First-principles data

1. initially bare Mo(110), then modified (added Cl: 7.2 per nm²), recoil ejection of MoCl from the surface, kick along the outward normal to the group MoCl as a whole with ligands that it shared with its neighbours, which has 10 Mo-Mo, 1 Mo-Cl and 2 Cl-Mo bonds to the surface and whose Mo lies 1.90 Å below the highest atom, 0.84 nm² cell at 0 K, one trajectory after a recoil of 10.42 eV: r²SCAN molecular dynamics peak restoring force F_max on MoCl 5.34 eV/Å, increase in MoCl height at maximum force F_max 0.91 Å, angle between the MoCl velocity and the surface normal at the moment of escape 48 degrees, tangential translational energy of the MoCl fragment as it breaks free of the surface 0.32 eV, rotational and vibrational kinetic energy of MoCl on leaving the surface 0.44 eV, E_kin of the slab at the instant the ejected MoCl clears the surface 1.42 eV